First-principles data

compound & symmetry & system & method & remark & ¹⁷O isotropic hyperfine coupling constant [MHz] & A_dip(¹⁷O) (A∥ = A_iso + 2A_dip) [MHz] & e²qQ/h for ¹⁷O [MHz] & Voronoi spin population of the atom [electrons] \\
\hline
polar orthorhombic hafnium(IV) oxide & No. 29 & Lu atom occupying a Hf lattice site (Lu_Hf), charge +1, spin 1, about C1 symmetry, nucleus: O with 3 Hf at 2.13 to 2.27 Å and 1 O at 2.35 Å, 4.41 Å from the atom with the most spin & PBEsol on HSE06 geometries & a lower, rearranged state exists; the electron may be partly the host's own & -14.2 & -30.8 & -5.18 & 0.417 \\